{"formula": "cubic Ag4NbPt", "sg": "F-43m, cubic", "xc": "GGA-PBEsol", "theoretical Eg [eV]": 0.00}
{"formula": "monoclinic Ca3F3N", "sg": "P21/m, monoclinic", "xc": "LDA", "theoretical Eg [eV]": 2.11}
{"formula": "monoclinic Al4GeO8", "sg": "C2/m, monoclinic", "case": "-1% uniaxial deformation along [100]", "xc": "HSE", "theoretical Eg [eV]": 5.97}
{"formula": "tetragonal Fe2GeMn4Si", "sg": "P-4m2, tetragonal", "case": "P = 4 GPa", "xc": "HSE", "remark": "doubtful: it relaxed to a cell whose proportions differ from the given one's by over 8%", "theoretical Eg [eV]": 0.00}
{"formula": "orthorhombic Ag5Pd", "sg": "Cmmm, orthorhombic", "case": "(100)-plane biaxial strain: +0.8%", "xc": "r²SCAN", "theoretical Eg [eV]": 0.00}
{"formula": "trigonal F6Li2Ti", "sg": "P-31m, trigonal", "case": "under +2.25% shear between [0001] and [1-100]", "xc": "r²SCAN", "theoretical Eg [eV]": 5.21}
{"formula": "trigonal PbSiTe3", "sg": "P-31m, trigonal", "xc": "HSEsol", "theoretical Eg [eV]": 0.00}
{"formula": "tetragonal AgBaCa2", "sg": "P4/mmm, tetragonal", "xc": "GGA-PBEsol", "theoretical Eg [eV]": 0.00}
{"formula": "cubic Hg4SSe3", "sg": "P-43m, cubic", "xc": "TASK", "theoretical Eg [eV]": 0.00}
{"formula": "ScTi2Zn6", "sg": "P6/mmm", "case": "on the lattice of ScZr2Zn6", "xc": "LDA", "theoretical Eg [eV]": 0.00}
{"formula": "WVS3Se", "sg": "P3m1", "case": "+1% biaxial strain in the (0001) plane", "xc": "r2SCAN-L", "theoretical Eg [eV]": 0.00}
{"formula": "monoclinic O5Ta2", "sg": "C2/m, monoclinic", "measured": "O5Ta2 (phase not stated): band gap = 3.9 eV", "xc": "HSE06+D3(BJ)", "theoretical Eg [eV]": 3.78}
{"formula": "trigonal SZn", "sg": "P3m1, trigonal", "case": "under +1.8% shear between [0001] and [1-100]", "measured": "unstrained SZn (sphalerite, F-43m): band gap = 3.7 eV (0 K)", "xc": "GW (G₀W₀@r2SCAN)", "theoretical Eg [eV]": 3.63}
{"formula": "rhombohedral F6NaRu", "sg": "R-3, rhombohedral", "xc": "TASK", "theoretical Eg [eV]": 2.34}
{"formula": "orthorhombic HgSSe2Zn2", "sg": "Imm2, orthorhombic", "xc": "PBE0", "theoretical Eg [eV]": 2.03}
{"formula": "triclinic GeI4Si3Te4", "sg": "P1, triclinic", "case": "biaxially strained by -2.25% in the (010) plane, cell otherwise fixed", "xc": "HSE06+D3(BJ)", "theoretical Eg [eV]": 1.32}